DFT results

r²SCAN run on O4SnZr (P2/c) finished: D_calc = 6.20 g/cm^3, E_hull (compound itself excluded from the hull) = 40 meV atom⁻¹, cohesive energy Ec = 6.12 eV per atom
r²SCAN run on Co3Fe2Ga(10-14) (P-3m1) finished: energy of hydrogen adsorption with the regularized-restored SCAN (r²SCAN) functional = -0.72 eV, energy of nitrogen adsorption with the regularized-restored SCAN (r²SCAN) functional = -0.81 eV, r2SCAN-calculated ΔΔE_ads(H − N) = 0.09 eV
HSE run on Cd2MnTe3 (P3m1) finished: computed minimum direct band gap = 2.01 eV
r2SCAN+U run on Ni2GaO2(BO3) (Pbam) finished: D_calc = 5.53 g/cm^3, E_hull (compound itself excluded from the hull) = -22 meV atom⁻¹
r²SCAN run on C5Gd4Ni3 (C2/m) finished: maximum local moment m_max = 7.04 Bohr magnetons, Js = 0.00 T, spin polarization ratio at the Fermi energy (absolute value) = 0.00 %, FM stabilisation energy against the most favourable competing order = -12 meV per magnetic atom
r²SCAN run on Al16Ir7Ti6 (Fm-3m) finished: surface energy of the most stable facet and termination = 1.49 J m-2, Φ (lowest-energy face, lowest-energy termination) = 3.61 eV
r²SCAN run on CaS4Y2 (Pnma) finished: bulk modulus B = 61 GPa
r²SCAN run on RuBe2Zn (P4/mmm), (100) surface finished: surface energy σ = 2.1 J m-2
HSEsol run on Mg8PSb15Sn8 (C2) finished: ΔEf = -0.2 eV per atom
r²SCAN run on U2Ru5In (Pbam) finished: bulk modulus B = 214 GPa
HSE run on O9S2Zn3 (Cmcm) (remark: without LO-TO splitting) finished: maximum zone-center phonon frequency (no LO-TO splitting) = 1237 1/cm
r²SCAN run on Sc2GeTe4 (C2/m) finished: atomic volume = 30 A^3/atom
RPBE run on N4NbTi4(001) (I4/m) (remark: on (001), O next to Ti, H to N) finished: RPBE dissociative adsorption energy of H2O (adjacent fragments) = 0.12 eV
r²SCAN run on GaIr2O6(10-10) (P321) finished: WF = 6.2 eV
r2SCAN+rVV10 run on Li2S4SiSn (I-42m) finished: ΔEf = -1.0 eV per atom
G0W0 with spin-orbit coupling run on Cd2HgTe3 (Cc) finished: computed band gap = 0.8 eV
r²SCAN run on foordite Nb2O6Sn finished: separation between the self-trapped electron level and the bottom of the conduction band = 0.91 eV, energy gain on self-trapping of an excess electron = 0.18 eV
r2SCAN+U run on AlVO4 (C2/m) finished: D_calc = 3.70 g/cm^3, E_hull (compound itself excluded from the hull) = 10 meV atom⁻¹
HSE run on Al2S3 (P-3m1) finished: computed band gap = 2.0 eV [experimental value: Al2S3 (wurtzite): band gap 4.1 eV (298 K)]
r²SCAN run on PPr2Si (Cmcm) finished: D_calc = 5.43 g/cm^3, E_hull (compound itself excluded from the hull) = 7 meV atom⁻¹, D(EF) = 0.35 per eV per atom
HSE run on monoclinic As2Co finished: computed band gap = 0.3 eV [experimental value: band gap 0.35 eV (thermal gap, approximate)]
r²SCAN run on SrIn2Sn2 (P-3m1) finished: D_calc = 5.81 g/cm^3, E_hull (compound itself excluded from the hull) = 8 meV atom⁻¹, cohesive energy Ec = 2.99 eV per atom, D(EF) = 0.19 per eV per atom
r²SCAN run on Dy3Ni3Ga8 (Immm), (001) surface, no spin finished: WF = 3.6 eV
r²SCAN run on AgAsSe (Pnma) finished: minimum site-exchange energy of two unlike atoms = 1.78 eV
r²SCAN run on GaPtZr4 (P4/mcc) (remark: the magnetic order is undecided) finished: net magnetic moment μ = 0.1 μB per atom
r²SCAN run on Fe2Co2Al7 (I4/mmm) finished: ΔEf = -0.3 eV per atom
r²SCAN run on NiSi31Ti16 (C2) finished: computed band gap = 0.0 eV
r2SCANh run on In16O32VZn7 (P-43m) finished: atomic volume = 13 A^3/atom
r2SCAN+rVV10 run on AsSbSe3 (Pnma) finished: D_calc = 5.58 g/cm^3, E_hull (compound itself excluded from the hull) = 14 meV atom⁻¹, cohesive energy Ec = 2.99 eV per atom
r²SCAN run on O48Pm15SbSe8 (P1) finished: atomic volume = 13 A^3/atom
HSE run on brownmillerite In2O5Sr2 finished: computed band gap = 2.4 eV
HSE run on CGa8O28Si7 (P1) finished: computed fundamental gap including spin–orbit effects = 5.65 eV